First-principles data

crystal & symmetry & functional & bulk modulus [GPa] \\
\hline
rhombohedral ordered Sc₀.₄In₀.₄Al₀.₂N & R3m & PET-OMat-S (machine-learned potential) & 187 \\
monoclinic Si₃CO₈ & C2 & PBEsol & 33 \\
monoclinic ordered Sc₀.₃₇₅In₀.₃₇₅Al₀.₁₂₅Ga₀.₁₂₅N & Cm & PET-OMAD-S (machine-learned potential) & 198 \\
monoclinic ordered In₀.₄Ga₀.₄Al₀.₂Sb₀.₄As₀.₆ & Cm & MACE-MPA-0 (machine-learned potential) & 51 \\